Computed values

## tetragonal barium europium zinc oxide (Ba$_{5}$Eu$_{8}$Zn$_{4}$O$_{21}$) in I4/m, #87
r²SCAN results
m$_{h}$ (∥ ab): 34 m0
hole effective mass along [001]: 2.4 m0

## monoclinic C$_{7}$H$_{14}$ClNO$_{2}$ in P2$_{1}$/m, #11
r²SCAN+rVV10 results
m$_{e}$* along b: 5.1 m0

## Ir6In5B2 in P-62m
r²SCAN results
σ$_{abs}$/V for a small spherical nanoparticle in water at λ = 400–700 nm: 16 μm²/μm³
σ$_{abs}$/V for a small spherical nanoparticle in water at λ = 700–1350 nm: 8.0 μm²/μm³

## tetragonal intermetallic TaRh$_{6}$Sn in P4/mmm, #123
r²SCAN results
spectral position of the reflectivity minimum: 630 nm
minimum reflectance of the dip: 59 %